[DFT-PBE] AgTe3 [Im-3m] (remark: doubtful): near-Fermi-level density of states (DOS, window half-width ≈ 0.4 eV) = 0.519 states/eV per atom